FeNi2 [I4/mmm, tetragonal] was studied in EAM (force field), where its K0 equals 153 GPa.
Within DFT (PBEsol), C3Si2Ti [Cmc2_1, orthorhombic] is found to have a K0 of 198 GPa.
O4SiSn [Cmmm, orthorhombic] was studied in rigid-ion Morse (force field), where its K0 equals 259 GPa.
Cs2PbSnI6 [Pmc21] was studied in PET-OMAD-S+D3(BJ) (machine-learned potential), where its K0 equals 17 GPa.
wurtzite InSb was studied in DFT (PBEsol), where its K0 equals 43 GPa. Measurements on InSb (F-43m) find a bulk modulus of 46.5 GPa (300 K, from single-crystal elastic constants).
Within DFT (PBEsol), Ca3MgO4 [P4/mmm] is found to have a K0 of 120 GPa.
Within DFT (PBEsol), Al2PSb [R3m, rhombohedral] is found to have a K0 of 66 GPa.
Within MACE-MPA-0 (machine-learned potential), AsBaCo2O8Sb [R3, rhombohedral] is found to have a K0 of 56 GPa.